DFT results

1. Ca2PbSnO6 in P21/c: SevenNet-0+D3(BJ) (machine-learned potential) formation energy -2.14 eV/atom
2. Ge2Bi3SbSe8 in Pm: rev-vdW-DF2 formation energy -0.30 eV/atom
3. CdHg3S2TeSe in Amm2: TM formation energy -0.18 eV/atom
4. monoclinic ZrReS4 in C2/m, No. 12, two-dimensional structure, 1 layer: r2SCAN (remark: doubtful: it includes the strain energy of another functional's geometry) formation energy -1.04 eV/atom